First-principles data

[r²SCAN] BaAu5In2 (space group Immm): states at Fermi level with spin-orbit coupling = 0.36 per eV per atom